r²SCAN run on bismuth indium sulfide Bi2In4S9 in #165 finished: average linear CTE at 1000 K = 10.9 10⁻⁶/K, average linear CTE at 1300 K = 10.9 10⁻⁶/K
r²SCAN run on tin phosphide Sn4P3 in #166 finished: average linear CTE at 100 K = 14.4 10⁻⁶/K, average linear CTE at 200 K = 17.3 10⁻⁶/K, average linear CTE at 300 K = 18.0 10⁻⁶/K, average linear CTE at 400 K = 18.3 10⁻⁶/K, average linear CTE at 500 K = 18.4 10⁻⁶/K, average linear CTE at 700 K = 18.6 10⁻⁶/K